Formula & Space group & Method & Remark & Formation energy referenced to the Cmmm phases of Ni$_{5}$In$_{3}$ and Ni$_{5}$Sn$_{3}$ [meV/atom] \\
\hline
SnIn$_{2}$Ni$_{5}$ & Cmmm, orthorhombic & HSE03 & doubtful: it includes the strain energy of another functional's geometry & -11.38 \\